{"formula": "orthorhombic ZrSnO4", "sg": "#65", "case": "holes", "xc": "HSE06 + SOC", "thermoelectric power (TEP) at 900 K with doping of 1e+18 per cubic centimetre [μV/K]": 717, "thermoelectric power (TEP) at 900 K with doping of 1e+19 per cubic centimetre [μV/K]": 519, "thermoelectric power (TEP) at 900 K with doping of 1e+20 per cubic centimetre [μV/K]": 324, "thermoelectric power (TEP) at 900 K with doping of 1e+21 per cubic centimetre [μV/K]": 152}
{"formula": "monoclinic InTeS", "sg": "#14", "case": "conduction electrons", "xc": "HSE06 + SOC", "thermoelectric power (TEP) at 900 K with doping of 1e+18 per cubic centimetre [μV/K]": -38, "thermoelectric power (TEP) at 900 K with doping of 1e+19 per cubic centimetre [μV/K]": -182, "thermoelectric power (TEP) at 900 K with doping of 1e+20 per cubic centimetre [μV/K]": -170}
{"formula": "alpha-GaGeTe", "case": "holes", "xc": "r2SCAN + SOC", "remark": "The undoped crystal's own electrons and holes change the coefficient by 10 μV/K or more up to 10¹⁸ per cm³ at 600 K and up to 10¹⁹ at 900 K, and the second set's often at heavier doping and lower temperature too. Those values, of which some even have their sign reversed, hang on the gap, and on giving electrons and holes the same relaxation time. r2SCAN usually makes a gap too narrow. HSE06 gives these bands a gap of 0.80 eV", "thermoelectric power (TEP) at 900 K with doping of 1e+18 per cubic centimetre [μV/K]": -17, "thermoelectric power (TEP) at 900 K with doping of 1e+19 per cubic centimetre [μV/K]": 247, "thermoelectric power (TEP) at 900 K with doping of 1e+20 per cubic centimetre [μV/K]": 134}
{"formula": "Ga2SiTe", "sg": "I-42d", "case": "holes", "xc": "HSE06 + SOC", "thermoelectric power (TEP) at 900 K with doping of 1e+18 per cubic centimetre [μV/K]": 599, "thermoelectric power (TEP) at 900 K with doping of 1e+19 per cubic centimetre [μV/K]": 405, "thermoelectric power (TEP) at 900 K with doping of 1e+20 per cubic centimetre [μV/K]": 224, "thermoelectric power (TEP) at 900 K with doping of 1e+21 per cubic centimetre [μV/K]": 97}
{"formula": "monoclinic CuMgInTe3", "sg": "#8", "case": "conduction electrons", "xc": "r2SCAN + SOC", "remark": "The undoped crystal's own electrons and holes change the coefficient by 10 μV/K or more up to 10¹⁸ per cm³ at 900 K, and the second set's often at heavier doping and lower temperature too. Those values hang on the gap, and on giving electrons and holes the same relaxation time. r2SCAN usually makes a gap too narrow. HSE06 gives these bands a gap of 1.24 eV", "thermoelectric power (TEP) at 900 K with doping of 1e+18 per cubic centimetre [μV/K]": -474, "thermoelectric power (TEP) at 900 K with doping of 1e+19 per cubic centimetre [μV/K]": -342, "thermoelectric power (TEP) at 900 K with doping of 1e+20 per cubic centimetre [μV/K]": -185, "thermoelectric power (TEP) at 900 K with doping of 1e+21 per cubic centimetre [μV/K]": -76}
{"formula": "monoclinic Cs2NaAsO4", "sg": "#11", "case": "conduction electrons", "xc": "r2SCAN + SOC", "thermoelectric power (TEP) at 900 K with doping of 1e+18 per cubic centimetre [μV/K]": -525, "thermoelectric power (TEP) at 900 K with doping of 1e+19 per cubic centimetre [μV/K]": -329, "thermoelectric power (TEP) at 900 K with doping of 1e+20 per cubic centimetre [μV/K]": -148}
{"formula": "Sr-åkermanite (Sr2MgSi2O7)", "sg": "P-421m", "case": "electrons", "xc": "r2SCAN + SOC", "thermoelectric power (TEP) at 900 K with doping of 1e+18 per cubic centimetre [μV/K]": -537, "thermoelectric power (TEP) at 900 K with doping of 1e+19 per cubic centimetre [μV/K]": -341, "thermoelectric power (TEP) at 900 K with doping of 1e+20 per cubic centimetre [μV/K]": -159}
{"formula": "Sm3GaC", "sg": "Pm-3m", "case": "electrons", "xc": "r2SCAN + SOC", "remark": "The undoped crystal's own electrons and holes change the coefficient by 10 μV/K or more up to 10²¹ per cm³ at 300 K, up to 10²¹ at 600 K and up to 10²¹ at 900 K, and the second set's often at heavier doping and lower temperature too. Those values, of which some even have their sign reversed, hang on the overlap, and on giving electrons and holes the same relaxation time. r2SCAN can close a real gap", "thermoelectric power (TEP) at 900 K with doping of 1e+18 per cubic centimetre [μV/K]": 26, "thermoelectric power (TEP) at 900 K with doping of 1e+19 per cubic centimetre [μV/K]": 25, "thermoelectric power (TEP) at 900 K with doping of 1e+20 per cubic centimetre [μV/K]": 19, "thermoelectric power (TEP) at 900 K with doping of 1e+21 per cubic centimetre [μV/K]": -41}
{"formula": "beta-NaVO3", "sg": "Pnma", "case": "electrons", "xc": "HSE06 + SOC", "remark": "The electrons are so heavy that they may hop rather than move in bands, which the calculation assumes", "thermoelectric power (TEP) at 900 K with doping of 1e+18 per cubic centimetre [μV/K]": -871, "thermoelectric power (TEP) at 900 K with doping of 1e+19 per cubic centimetre [μV/K]": -673, "thermoelectric power (TEP) at 900 K with doping of 1e+20 per cubic centimetre [μV/K]": -475, "thermoelectric power (TEP) at 900 K with doping of 1e+21 per cubic centimetre [μV/K]": -275}
{"formula": "rhombohedral Bi2MgHfO6", "sg": "#146", "case": "conduction electrons", "xc": "r2SCAN + SOC", "thermoelectric power (TEP) at 900 K with doping of 1e+18 per cubic centimetre [μV/K]": -701, "thermoelectric power (TEP) at 900 K with doping of 1e+19 per cubic centimetre [μV/K]": -503, "thermoelectric power (TEP) at 900 K with doping of 1e+20 per cubic centimetre [μV/K]": -307, "thermoelectric power (TEP) at 900 K with doping of 1e+21 per cubic centimetre [μV/K]": -128}
{"formula": "triclinic C2H5KN3O3PS2", "sg": "#2", "case": "holes", "xc": "HSE06 + SOC", "remark": "The holes are so heavy that they may hop rather than move in bands, which the calculation assumes", "thermoelectric power (TEP) at 900 K with doping of 1e+18 per cubic centimetre [μV/K]": 766, "thermoelectric power (TEP) at 900 K with doping of 1e+19 per cubic centimetre [μV/K]": 567, "thermoelectric power (TEP) at 900 K with doping of 1e+20 per cubic centimetre [μV/K]": 368, "thermoelectric power (TEP) at 900 K with doping of 1e+21 per cubic centimetre [μV/K]": 165}
{"formula": "orthorhombic MgHgSe2", "sg": "#31", "case": "conduction electrons", "xc": "HSE06 + SOC", "thermoelectric power (TEP) at 900 K with doping of 1e+18 per cubic centimetre [μV/K]": -391, "thermoelectric power (TEP) at 900 K with doping of 1e+19 per cubic centimetre [μV/K]": -204, "thermoelectric power (TEP) at 900 K with doping of 1e+20 per cubic centimetre [μV/K]": -72}
{"formula": "ilmenite CdSnO3", "sg": "R-3", "case": "electrons", "xc": "r2SCAN + SOC", "thermoelectric power (TEP) at 900 K with doping of 1e+18 per cubic centimetre [μV/K]": -437, "thermoelectric power (TEP) at 900 K with doping of 1e+19 per cubic centimetre [μV/K]": -245, "thermoelectric power (TEP) at 900 K with doping of 1e+20 per cubic centimetre [μV/K]": -90}
{"formula": "B1 PbS", "case": "conduction electrons", "xc": "r2SCAN + SOC", "remark": "The undoped crystal's own electrons and holes change the coefficient by 10 μV/K or more up to 10¹⁸ per cm³ at 300 K, up to 10¹⁹ at 600 K and up to 10¹⁹ at 900 K, and the second set's often at heavier doping and lower temperature too. Those values hang on the gap, and on giving electrons and holes the same relaxation time. r2SCAN usually makes a gap too narrow. HSE06 gives these bands a gap of 0.29 eV", "thermoelectric power (TEP) at 900 K with doping of 1e+18 per cubic centimetre [μV/K]": -11, "thermoelectric power (TEP) at 900 K with doping of 1e+19 per cubic centimetre [μV/K]": -113, "thermoelectric power (TEP) at 900 K with doping of 1e+20 per cubic centimetre [μV/K]": -154}
{"formula": "malayaite (CaSnSiO5)", "case": "conduction electrons", "xc": "HSE06 + SOC", "thermoelectric power (TEP) at 900 K with doping of 1e+18 per cubic centimetre [μV/K]": -529, "thermoelectric power (TEP) at 900 K with doping of 1e+19 per cubic centimetre [μV/K]": -332, "thermoelectric power (TEP) at 900 K with doping of 1e+20 per cubic centimetre [μV/K]": -151}
{"formula": "orthorhombic Na2ZnSi2O6", "sg": "#43", "case": "holes", "xc": "r2SCAN + SOC", "remark": "The holes are so heavy that they may hop rather than move in bands, which the calculation assumes", "thermoelectric power (TEP) at 900 K with doping of 1e+18 per cubic centimetre [μV/K]": 882, "thermoelectric power (TEP) at 900 K with doping of 1e+19 per cubic centimetre [μV/K]": 684, "thermoelectric power (TEP) at 900 K with doping of 1e+20 per cubic centimetre [μV/K]": 486, "thermoelectric power (TEP) at 900 K with doping of 1e+21 per cubic centimetre [μV/K]": 287}
{"formula": "monoclinic PdSnS3", "sg": "#12", "case": "holes", "xc": "HSE06 + SOC", "thermoelectric power (TEP) at 900 K with doping of 1e+18 per cubic centimetre [μV/K]": 649, "thermoelectric power (TEP) at 900 K with doping of 1e+19 per cubic centimetre [μV/K]": 451, "thermoelectric power (TEP) at 900 K with doping of 1e+20 per cubic centimetre [μV/K]": 258, "thermoelectric power (TEP) at 900 K with doping of 1e+21 per cubic centimetre [μV/K]": 106}
{"formula": "MoS2", "sg": "P63/mmc", "case": "electrons", "xc": "r2SCAN + SOC", "thermoelectric power (TEP) at 900 K with doping of 1e+18 per cubic centimetre [μV/K]": -758, "thermoelectric power (TEP) at 900 K with doping of 1e+19 per cubic centimetre [μV/K]": -566, "thermoelectric power (TEP) at 900 K with doping of 1e+20 per cubic centimetre [μV/K]": -369, "thermoelectric power (TEP) at 900 K with doping of 1e+21 per cubic centimetre [μV/K]": -182}
{"formula": "cubic Cs2PbCl6", "sg": "#225", "case": "conduction electrons", "xc": "HSE06 + SOC", "thermoelectric power (TEP) at 900 K with doping of 1e+18 per cubic centimetre [μV/K]": -546, "thermoelectric power (TEP) at 900 K with doping of 1e+19 per cubic centimetre [μV/K]": -349, "thermoelectric power (TEP) at 900 K with doping of 1e+20 per cubic centimetre [μV/K]": -166}